Calculated properties

transition-state theory on rev-vdW-DF2//r2SCAN+rVV10 predicts that the reaction O-H* + Ru(EtCp)2 → O-Ru(EtCp)* + EtCpH (Ru(EtCp)2 = bis(ethylcyclopentadienyl)ruthenium) at a full inhibitor layer of butanoic acid (bound by nPrCOOH + OH* → C4H7O2* + H2O; 3.4 per nm²), less one molecule per cell, on amorphous SiO2 with 4.1 OH per 100 Å² of surface (at a gas pressure of 10 Pa, in a 1.45 nm² simulation cell) (remark: not checked against measurements; an unconfirmed saddle; one patch of a glass that a learned potential made; the slab has a lower form; with estimated vibrations) has an Arrhenius activation energy Ea with the adsorbed state as initial state, T = 250 °C of 1.92 eV, a log10 of the rate constant from the adsorbed state in s⁻¹ at 250 °C of -7.4, a log kb (base 10, backward reaction, s⁻¹) at 250 °C of 6.6 and a log10 of the reactive uptake coefficient at 250 °C of -19.9.

transition-state theory on optB88-vdW//r2SCAN+rVV10 predicts that the reaction O-H* + GaMe3 → O-GaMe2* + CH4 (GaMe3 = trimethylgallium) on amorphous HfO2 with 6.7 OH per 100 Å² of surface (at a gas pressure of 10 Pa, in a 1.19 nm² simulation cell) (remark: r2SCAN+rVV10 missed its lab check on sticking probabilities; one patch of a glass that a learned potential made) has an Arrhenius activation energy Ea with the adsorbed state as initial state, T = 250 °C of 0.43 eV, a log10 of the rate constant from the adsorbed state in s⁻¹ at 250 °C of 8.0, a log kb (base 10, backward reaction, s⁻¹) at 250 °C of -5.4 and a log10 of the reactive uptake coefficient at 250 °C of -1.0.

transition-state theory on r2SCAN+rVV10 predicts that the reaction Ta(NMe2)5 → C10H29N5Ta* + H* (by C-H scission; Ta(NMe2)5 = pentakis(dimethylamido)tantalum) on clean ruthenium (0001) surface (at a gas pressure of 10 Pa, in a 1.01 nm² simulation cell) (remark: this method missed its lab check on sticking probabilities; with estimated vibrations) has an Arrhenius activation energy Ea with the adsorbed state as initial state, T = 250 °C of 0.14 eV, a base-10 logarithm of the Arrhenius A factor for reaction from the adsorbed precursor state in s⁻¹ at 250 °C of 13.1, a log10 of the rate constant from the adsorbed state in s⁻¹ at 250 °C of 11.7, a log kb (base 10, backward reaction, s⁻¹) at 250 °C of 2.4 and a log10 of the reactive uptake coefficient at 250 °C of 0.0.

transition-state theory on optB88-vdW//r2SCAN+rVV10 gives the reaction O-H* + MoO2Cl2 → O-MoO2Cl* + HCl at a full inhibitor layer of (dimethylamino)trimethylsilane (bound by SiMe3(NMe2) + H* → SiC3H9* + C2H7N; 2.0 per nm²) on beta-Si3N4 (0001) with 6.0 OH and 6.0 NH groups per nm² (at a gas pressure of 10 Pa, in a 1.50 nm² simulation cell) (remark: not checked against measurements; from a constrained structure, not a true saddle; the slab has a lower form; with estimated vibrations) an Arrhenius activation energy Ea with the adsorbed state as initial state, T = 400 °C of 1.15 eV, a log10 of the rate constant from the adsorbed state in s⁻¹ at 400 °C of 3.8 and a log10 of the reactive uptake coefficient at 400 °C of -10.3.

transition-state theory on r2SCAN+rVV10 gives the reaction OctPO3H2 → C8H18O3P* + H* (by O-H scission; OctPO3H2 = octylphosphonic acid) on clean tungsten (110) surface (at a gas pressure of 10 Pa, in a 1.48 nm² simulation cell) (remark: this method missed its lab check on sticking probabilities; crowded by its periodic images) an Arrhenius activation energy Ea with the adsorbed state as initial state, T = 250 °C of 0.10 eV, a base-10 logarithm of the Arrhenius A factor for reaction from the adsorbed precursor state in s⁻¹ at 250 °C of 13.3, a log10 of the rate constant from the adsorbed state in s⁻¹ at 250 °C of 12.3, a log kb (base 10, backward reaction, s⁻¹) at 250 °C of -4.5 and a log10 of the reactive uptake coefficient at 250 °C of 0.0.

transition-state theory on optB88-vdW//r2SCAN+rVV10 gives the reaction [C5H7O2]* + Mo(PhEt)2 → [C5H7O2]Mo(PhEt)* + PhEt (Mo(PhEt)2 = bis(ethylbenzene)molybdenum) at a full inhibitor layer of acetylacetone (enol) (bound by Hacac + OH* → C5H7O2* + H2O; 3.6 per nm²) on amorphous Al2O3 with 7.2 OH per nm² (1.11 nm² cell, gas at 10 Pa) (remark: not checked against measurements; crowded by its periodic images; from a constrained structure, not a true saddle; one patch of a glass that a learned potential made; the slab has a lower form; the top may be a constrained point on the way into the layer; the true top may be higher; with estimated vibrations) an Arrhenius activation energy Ea with the adsorbed state as initial state, T = 250 °C of 2.36 eV and a log10 of the rate constant from the adsorbed state in s⁻¹ at 250 °C of -10.5.

transition-state theory on rev-vdW-DF2//r2SCAN+rVV10 gives the reaction Ru(EtCp)2 → C14H17Ru* + H* (by C-H scission; Ru(EtCp)2 = bis(ethylcyclopentadienyl)ruthenium) at a full inhibitor layer of pivalic acid (bound by tBuCOOH → C5H9O2* + ½ H2; 3.4 per nm²) on clean copper (111) surface (at a gas pressure of 10 Pa, in a 1.48 nm² simulation cell) (remark: not checked against measurements; an unconfirmed saddle; the inhibitors move aside, over an unknown barrier; with estimated vibrations) an Arrhenius activation energy Ea with the adsorbed state as initial state, T = 250 °C of 2.20 eV, a log10 of the rate constant from the adsorbed state in s⁻¹ at 250 °C of -7.4, a log kb (base 10, backward reaction, s⁻¹) at 250 °C of 11.9 and a log10 of the reactive uptake coefficient at 250 °C of -22.0.